First-principles data

Formula & Symmetry & Theory & Result \\
\hline
Cu$_3$SiS$_4$ & I$\bar{4}$2m & phonons alone in r²SCAN, at 300 K & electronic mean free path ℓ at room temperature from r²SCAN, with any spin–orbit coupling correction included 3.9 nm; phonon contribution to the electrical resistivity at room temperature 58.89 μΩ·cm \\
Mo$_2$As$_3$ & C2/m & phonons alone in r²SCAN, at 300 K & electronic mean free path ℓ at room temperature from r²SCAN, with any spin–orbit coupling correction included 3.3 nm; resistivity due to phonon scattering at room temperature, calculated with the r2SCAN functional and any correction for spin-orbit interaction 120.09 μΩ·cm \\
Sc$_4$Ru$_7$Ge$_6$ & Im$\bar{3}$m & phonons alone in r²SCAN, at 300 K & electronic mean free path ℓ at room temperature from r²SCAN, with any spin–orbit coupling correction included 3.1 nm; phonon contribution to the electrical resistivity at room temperature 94.95 μΩ·cm \\
LiTiPd$_6$ & P4/mmm & phonons alone in r²SCAN, at 300 K & electronic mean free path ℓ at room temperature from r²SCAN, with any spin–orbit coupling correction included 4.6 nm; resistivity due to phonon scattering at room temperature, calculated with the r2SCAN functional and any correction for spin-orbit interaction 28.27 μΩ·cm \\
ZnTi$_5$N$_6$ & C2/m & phonons alone in r²SCAN, at 300 K & electronic mean free path ℓ at room temperature from r²SCAN, with any spin–orbit coupling correction included 3.1 nm; resistivity due to phonon scattering at room temperature, calculated with the r2SCAN functional and any correction for spin-orbit interaction 37.35 μΩ·cm \\
Bi4As3Se & Pm & the Boltzmann equation for a metal (on r²SCAN's electron-phonon coupling, with PBEsol's spin-orbit correction) & electronic mean free path ℓ at room temperature from r²SCAN, with any spin–orbit coupling correction included 2.6 nm; resistivity due to phonon scattering at room temperature, calculated with the r2SCAN functional and any correction for spin-orbit interaction 117.34 μΩ·cm; line resistivity at 8 nm linewidth and 300 K (square cross-section, r2SCAN with any spin-orbit coupling correction) 102.3 μΩ·cm; Drude relaxation time at room temperature (r2SCAN, with any spin-orbit correction) 3.2 fs; ρ$_{max}$/ρ$_{min}$ over crystal directions 1.81; phonon-limited resistivity along the most conductive direction at room temperature 83.95 μΩ·cm \\
Nb4SiC3 & P63/mmc & phonons alone in r²SCAN, at 300 K & electronic mean free path ℓ at room temperature from r²SCAN, with any spin–orbit coupling correction included 2.8 nm; phonon contribution to the electrical resistivity at room temperature 50.48 μΩ·cm \\
PtAu$_3$Ga$_2$ & Cmc2$_1$ & the Boltzmann equation for a metal (on r²SCAN's electron-phonon coupling, with PBEsol's spin-orbit correction) & electronic mean free path ℓ at room temperature from r²SCAN, with any spin–orbit coupling correction included 4.7 nm; resistivity due to phonon scattering at room temperature, calculated with the r2SCAN functional and any correction for spin-orbit interaction 38.16 μΩ·cm; line resistivity at 8 nm linewidth and 300 K (square cross-section, r2SCAN with any spin-orbit coupling correction) 49.2 μΩ·cm; Drude relaxation time at room temperature (r2SCAN, with any spin-orbit correction) 5.8 fs; ρ$_{max}$/ρ$_{min}$ over crystal directions 1.29; phonon-limited resistivity along the most conductive direction at room temperature 35.10 μΩ·cm \\
Ti$_2$Rh$_6$B & Fm$\bar{3}$m & phonons alone in r²SCAN, at 300 K & electronic mean free path ℓ at room temperature from r²SCAN, with any spin–orbit coupling correction included 7.1 nm; phonon contribution to the electrical resistivity at room temperature 17.63 μΩ·cm \\
Ir$_2$NbAl & P4/mmm & the Boltzmann equation for a metal (on r²SCAN's electron-phonon coupling, with PBEsol's spin-orbit correction) & electronic mean free path ℓ at room temperature from r²SCAN, with any spin–orbit coupling correction included 13.5 nm; resistivity due to phonon scattering at room temperature, calculated with the r2SCAN functional and any correction for spin-orbit interaction 10.93 μΩ·cm; line resistivity at 8 nm linewidth and 300 K (square cross-section, r2SCAN with any spin-orbit coupling correction) 19.4 μΩ·cm; τ$_{Drude}$(300 K) 10.91 fs; resistivity along the most resistive direction divided by that along the least resistive (r²SCAN, any spin-orbit correction included) 1.21; r2SCAN electron-phonon resistivity at room temperature in the lowest-resistivity direction, including any SOC correction 9.65 μΩ·cm \\
HfSiSe & P4/nmm & the Boltzmann equation for a metal (on r²SCAN's electron-phonon coupling, with PBEsol's spin-orbit correction) & electronic mean free path ℓ at room temperature from r²SCAN, with any spin–orbit coupling correction included 21.5 nm; resistivity due to phonon scattering at room temperature, calculated with the r2SCAN functional and any correction for spin-orbit interaction 17.71 μΩ·cm; line resistivity at 8 nm linewidth and 300 K (square cross-section, r2SCAN with any spin-orbit coupling correction) 46.7 μΩ·cm; Drude relaxation time at room temperature (r2SCAN, with any spin-orbit correction) 30.7 fs; ρ$_{max}$/ρ$_{min}$ over crystal directions 9.01; phonon-limited resistivity along the most conductive direction at room temperature 12.46 μΩ·cm \\
CsCl-type PdAl & - & phonons alone in r²SCAN, at 300 K & electronic mean free path ℓ at room temperature from r²SCAN, with any spin–orbit coupling correction included 14.2 nm; resistivity due to phonon scattering at room temperature, calculated with the r2SCAN functional and any correction for spin-orbit interaction 7.45 μΩ·cm \\
ScZrGe$_4$ & Amm2 & phonons alone in r²SCAN, at 300 K & electronic mean free path ℓ at room temperature from r²SCAN, with any spin–orbit coupling correction included 10.0 nm; resistivity due to phonon scattering at room temperature, calculated with the r2SCAN functional and any correction for spin-orbit interaction 20.58 μΩ·cm \\
Ag$_3$O & P$\bar{3}$1m & phonons alone in r²SCAN, at 300 K & electronic mean free path ℓ at room temperature from r²SCAN, with any spin–orbit coupling correction included 13.0 nm; phonon contribution to the electrical resistivity at room temperature 56.23 μΩ·cm \\
RaNb$_7$O$_9$ & P4/mmm & the Boltzmann equation for a metal (on r²SCAN's electron-phonon coupling, with PBEsol's spin-orbit correction) & electronic mean free path ℓ at room temperature from r²SCAN, with any spin–orbit coupling correction included 9.1 nm; phonon contribution to the electrical resistivity at room temperature 36.55 μΩ·cm; line resistivity at 8 nm linewidth and 300 K (square cross-section, r2SCAN with any spin-orbit coupling correction) 48.2 μΩ·cm; Drude relaxation time at room temperature (r2SCAN, with any spin-orbit correction) 16.2 fs; resistivity along the most resistive direction divided by that along the least resistive (r²SCAN, any spin-orbit correction included) 4.59; r2SCAN electron-phonon resistivity at room temperature in the lowest-resistivity direction, including any SOC correction 27.02 μΩ·cm \\
CaPdIn$_2$ & Cmcm & phonons alone in r²SCAN, at 300 K & electronic mean free path ℓ at room temperature from r²SCAN, with any spin–orbit coupling correction included 10.7 nm; resistivity due to phonon scattering at room temperature, calculated with the r2SCAN functional and any correction for spin-orbit interaction 15.81 μΩ·cm \\
MAX-phase Ti$_2$GaC & - & phonons alone in r²SCAN, at 300 K & electronic mean free path ℓ at room temperature from r²SCAN, with any spin–orbit coupling correction included 11.7 nm; resistivity due to phonon scattering at room temperature, calculated with the r2SCAN functional and any correction for spin-orbit interaction 14.70 μΩ·cm \\
Th$_5$Sc$_3$ & P4/mmm & the Boltzmann equation for a metal (on r²SCAN's electron-phonon coupling, with PBEsol's spin-orbit correction) & electronic mean free path ℓ at room temperature from r²SCAN, with any spin–orbit coupling correction included 2.4 nm; resistivity due to phonon scattering at room temperature, calculated with the r2SCAN functional and any correction for spin-orbit interaction 85.16 μΩ·cm; line resistivity at 8 nm linewidth and 300 K (square cross-section, r2SCAN with any spin-orbit coupling correction) 84.3 μΩ·cm; Drude relaxation time at room temperature (r2SCAN, with any spin-orbit correction) 6.3 fs; resistivity along the most resistive direction divided by that along the least resistive (r²SCAN, any spin-orbit correction included) 1.99; r2SCAN electron-phonon resistivity at room temperature in the lowest-resistivity direction, including any SOC correction 71.03 μΩ·cm \\
Ba$_3$BiO & Pm$\bar{3}$m & the Boltzmann equation for a metal (on r²SCAN's electron-phonon coupling, with PBEsol's spin-orbit correction) & electronic mean free path ℓ at room temperature from r²SCAN, with any spin–orbit coupling correction included 5.2 nm; phonon contribution to the electrical resistivity at room temperature 45.11 μΩ·cm; line resistivity at 8 nm linewidth and 300 K (square cross-section, r2SCAN with any spin-orbit coupling correction) 67.4 μΩ·cm; Drude relaxation time at room temperature (r2SCAN, with any spin-orbit correction) 9.8 fs; resistivity along the most resistive direction divided by that along the least resistive (r²SCAN, any spin-orbit correction included) 1.00; r2SCAN electron-phonon resistivity at room temperature in the lowest-resistivity direction, including any SOC correction 45.11 μΩ·cm \\
NaHf$_4$N$_5$ & Immm & the Boltzmann equation for a metal (on r²SCAN's electron-phonon coupling, with PBEsol's spin-orbit correction) & electronic mean free path ℓ at room temperature from r²SCAN, with any spin–orbit coupling correction included 5.0 nm; phonon contribution to the electrical resistivity at room temperature 40.71 μΩ·cm; line resistivity at 8 nm linewidth and 300 K (square cross-section, r2SCAN with any spin-orbit coupling correction) 36.9 μΩ·cm; Drude relaxation time at room temperature (r2SCAN, with any spin-orbit correction) 5.9 fs; resistivity along the most resistive direction divided by that along the least resistive (r²SCAN, any spin-orbit correction included) 6.43; r2SCAN electron-phonon resistivity at room temperature in the lowest-resistivity direction, including any SOC correction 28.35 μΩ·cm \\
YMg$_3$Rh & P2$_1$/m & phonons alone in r²SCAN, at 300 K & electronic mean free path ℓ at room temperature from r²SCAN, with any spin–orbit coupling correction included 10.4 nm; phonon contribution to the electrical resistivity at room temperature 20.34 μΩ·cm \\
Sc$_4$Se$_3$S$_2$ & C2/m & phonons alone in r²SCAN, at 300 K & electronic mean free path ℓ at room temperature from r²SCAN, with any spin–orbit coupling correction included 4.6 nm; phonon contribution to the electrical resistivity at room temperature 52.02 μΩ·cm \\
NbMoB$_3$ & Cmcm & phonons alone in r²SCAN, at 300 K & electronic mean free path ℓ at room temperature from r²SCAN, with any spin–orbit coupling correction included 5.8 nm; resistivity due to phonon scattering at room temperature, calculated with the r2SCAN functional and any correction for spin-orbit interaction 19.96 μΩ·cm \\
Pt$_3$Cd$_2$In$_2$ & R$\bar{3}$m & the Boltzmann equation for a metal (on r²SCAN's electron-phonon coupling, with PBEsol's spin-orbit correction) & electronic mean free path ℓ at room temperature from r²SCAN, with any spin–orbit coupling correction included 18.2 nm; resistivity due to phonon scattering at room temperature, calculated with the r2SCAN functional and any correction for spin-orbit interaction 9.47 μΩ·cm; line resistivity at 8 nm linewidth and 300 K (square cross-section, r2SCAN with any spin-orbit coupling correction) 19.0 μΩ·cm; τ$_{Drude}$(300 K) 18.0 fs; resistivity along the most resistive direction divided by that along the least resistive (r²SCAN, any spin-orbit correction included) 2.65; r2SCAN electron-phonon resistivity at room temperature in the lowest-resistivity direction, including any SOC correction 7.50 μΩ·cm \\
beta-WB & - & the Boltzmann equation for a metal (on r²SCAN's electron-phonon coupling, with PBEsol's spin-orbit correction) & electronic mean free path ℓ at room temperature from r²SCAN, with any spin–orbit coupling correction included 5.8 nm; resistivity due to phonon scattering at room temperature, calculated with the r2SCAN functional and any correction for spin-orbit interaction 14.37 μΩ·cm; line resistivity at 8 nm linewidth and 300 K (square cross-section, r2SCAN with any spin-orbit coupling correction) 19.5 μΩ·cm; Drude relaxation time at room temperature (r2SCAN, with any spin-orbit correction) 6.5 fs; ρ$_{max}$/ρ$_{min}$ over crystal directions 1.52; phonon-limited resistivity along the most conductive direction at room temperature 12.29 μΩ·cm \\
TlHfTe$_2$ & P$\bar{3}$m1 & the Boltzmann equation for a metal (on r²SCAN's electron-phonon coupling, with PBEsol's spin-orbit correction) & electronic mean free path ℓ at room temperature from r²SCAN, with any spin–orbit coupling correction included 3.6 nm; phonon contribution to the electrical resistivity at room temperature 68.32 μΩ·cm; line resistivity at 8 nm linewidth and 300 K (square cross-section, r2SCAN with any spin-orbit coupling correction) 81.5 μΩ·cm; Drude relaxation time at room temperature (r2SCAN, with any spin-orbit correction) 5.7 fs; resistivity along the most resistive direction divided by that along the least resistive (r²SCAN, any spin-orbit correction included) 1.61; r2SCAN electron-phonon resistivity at room temperature in the lowest-resistivity direction, including any SOC correction 59.66 μΩ·cm \\
Zr$_2$CdN & P6$_3$/mmc & phonons alone in r²SCAN, at 300 K & electronic mean free path ℓ at room temperature from r²SCAN, with any spin–orbit coupling correction included 7.5 nm; phonon contribution to the electrical resistivity at room temperature 24.50 μΩ·cm \\
YZrNi2 & P21/m & phonons alone in r²SCAN, at 300 K & electronic mean free path ℓ at room temperature from r²SCAN, with any spin–orbit coupling correction included 4.0 nm; resistivity due to phonon scattering at room temperature, calculated with the r2SCAN functional and any correction for spin-orbit interaction 46.03 μΩ·cm \\
Ta$_3$Mo & Immm & the Boltzmann equation for a metal (on r²SCAN's electron-phonon coupling, with PBEsol's spin-orbit correction) & electronic mean free path ℓ at room temperature from r²SCAN, with any spin–orbit coupling correction included 5.6 nm; phonon contribution to the electrical resistivity at room temperature 15.69 μΩ·cm; line resistivity at 8 nm linewidth and 300 K (square cross-section, r2SCAN with any spin-orbit coupling correction) 16.3 μΩ·cm; Drude relaxation time at room temperature (r2SCAN, with any spin-orbit correction) 8.6 fs; resistivity along the most resistive direction divided by that along the least resistive (r²SCAN, any spin-orbit correction included) 2.56; r2SCAN electron-phonon resistivity at room temperature in the lowest-resistivity direction, including any SOC correction 10.59 μΩ·cm \\
YHfGa$_6$ & P4/mmm & the Boltzmann equation for a metal (on r²SCAN's electron-phonon coupling, with PBEsol's spin-orbit correction) & electronic mean free path ℓ at room temperature from r²SCAN, with any spin–orbit coupling correction included 9.2 nm; resistivity due to phonon scattering at room temperature, calculated with the r2SCAN functional and any correction for spin-orbit interaction 17.72 μΩ·cm; line resistivity at 8 nm linewidth and 300 K (square cross-section, r2SCAN with any spin-orbit coupling correction) 36.2 μΩ·cm; Drude relaxation time at room temperature (r2SCAN, with any spin-orbit correction) 8.5 fs; ρ$_{max}$/ρ$_{min}$ over crystal directions 1.05; phonon-limited resistivity along the most conductive direction at room temperature 17.20 μΩ·cm \\
Zr$_4$BN$_3$ & Pm$\bar{3}$m & phonons alone in r²SCAN, at 300 K & electronic mean free path ℓ at room temperature from r²SCAN, with any spin–orbit coupling correction included 6.2 nm; resistivity due to phonon scattering at room temperature, calculated with the r2SCAN functional and any correction for spin-orbit interaction 23.18 μΩ·cm \\
ScC & Pnma & phonons alone in r²SCAN, at 300 K & electronic mean free path ℓ at room temperature from r²SCAN, with any spin–orbit coupling correction included 3.2 nm; resistivity due to phonon scattering at room temperature, calculated with the r2SCAN functional and any correction for spin-orbit interaction 127.43 μΩ·cm \\